NbOTe (Cmmm) was studied in PET-OMat-S (machine-learned potential), where its shear modulus (Hill average) equals 50.68 GPa and its Young's modulus (Hill average) equals 132.9 GPa.
Within MACE-MPA-0+D3(BJ) (machine-learned potential), MgZnSn2O6 (R3) is found to have a shear modulus (Hill average) of 63.91 GPa, a Young's modulus (Hill average) of 169.0 GPa, an elastic constant C11 of 283.9 GPa, an elastic constant C12 of 134.2 GPa, an elastic constant C13 of 95.80 GPa and an elastic constant C33 of 227.9 GPa.
Zr<sub>4</sub>C<sub>3</sub>N (Pm-3m) was studied in PET-OMat-S (machine-learned potential), where its shear modulus (Hill average) equals 162.1 GPa, its Young's modulus (Hill average) equals 390.2 GPa, its elastic constant C11 equals 459.3 GPa, its elastic constant C12 equals 99.14 GPa and its elastic constant C44 equals 151.1 GPa.
GaAlN2 (P3m1) was studied in DFT (PBEsol), where its shear modulus (Hill average) equals 112.5 GPa, its Young's modulus (Hill average) equals 283.0 GPa, its elastic constant C11 equals 361.2 GPa, its elastic constant C12 equals 132.5 GPa and its elastic constant C13 equals 98.94 GPa.
Within PET-MAD-S 1.6+D3(BJ) (machine-learned potential), Sc<sub>5</sub>AlN<sub>6</sub> (C2/m) is found to have a shear modulus (Hill average) of 170.6 GPa, a Young's modulus (Hill average) of 403.7 GPa, a Poisson's ratio (Hill average) of 0.183, a longitudinal speed of sound in a polycrystal of 10.04 km/s, a transverse speed of sound in a polycrystal of 6.255 km/s and an elastic Debye temperature of 932.6 K.
pyrochroite MnH2O2 was studied in r2SCAN+rVV10 (remark: not the ground state), where its shear modulus (Hill average) equals 36.93 GPa, its Young's modulus (Hill average) equals 92.75 GPa, its elastic constant C11 equals 151.9 GPa, its elastic constant C12 equals 60.93 GPa, its elastic constant C13 equals 27.77 GPa and its elastic constant C33 equals 77.73 GPa.
ordered Ge<sub>2.5</sub>Sn<sub>0.5</sub>N<sub>4</sub> (I-4) was studied in DFT (PBEsol), where its shear modulus (Hill average) equals 84.13 GPa, its Young's modulus (Hill average) equals 216.4 GPa, its elastic constant C11 equals 236.4 GPa, its elastic constant C12 equals 141.6 GPa and its elastic constant C13 equals 137.9 GPa.
Within DFT (PBEsol), ordered Mg<sub>0.75</sub>Zn<sub>0.25</sub>O (P4/mmm) is found to have a shear modulus (Hill average) of 110.5 GPa, a Young's modulus (Hill average) of 271.6 GPa, an elastic constant C11 of 325.3 GPa, an elastic constant C12 of 67.43 GPa and an elastic constant C13 of 108.0 GPa.
Sc2O2Se (I-4m2) was studied in SevenNet-0 (machine-learned potential), where its shear modulus (Hill average) equals 24.35 GPa, its Young's modulus (Hill average) equals 68.14 GPa, its elastic constant C11 equals 153.2 GPa, its elastic constant C12 equals 115.3 GPa, its elastic constant C13 equals 78.82 GPa and its elastic constant C33 equals 166.0 GPa.
Within SevenNet-l3i5 (machine-learned potential), Mn<sub>2</sub>HfTiO<sub>6</sub> (R3) is found to have a shear modulus (Hill average) of 64.14 GPa, a Young's modulus (Hill average) of 170.3 GPa, an elastic constant C11 of 276.8 GPa, an elastic constant C12 of 142.9 GPa, an elastic constant C13 of 112.6 GPa and an elastic constant C33 of 213.3 GPa.
TiSi<sub>5</sub>N<sub>8</sub> (I-4) was studied in GFN1-xTB (tight binding), where its shear modulus (Hill average) equals 80.74 GPa, its Young's modulus (Hill average) equals 213.5 GPa, its elastic constant C11 equals 275.6 GPa, its elastic constant C12 equals 167.6 GPa and its elastic constant C13 equals 159.7 GPa.
Hf2ZrVN4 (Cmmm) was studied in PET-OMat-S (machine-learned potential), where its shear modulus (Hill average) equals 130.8 GPa, its Young's modulus (Hill average) equals 333.9 GPa, its Poisson's ratio (Hill average) equals 0.277, its longitudinal speed of sound in a polycrystal equals 6.409 km/s, its transverse speed of sound in a polycrystal equals 3.560 km/s and its elastic Debye temperature equals 528.1 K.